ordered Sn₀.₂₅Si₀.₇₅ (space group Pm, No. 6), with the lattice vectors of GeSi₃ | DFT (PBEsol) (remark: without LO-TO splitting) | highest phonon wavenumber at q = 0 (without LO–TO splitting) 551 cm-1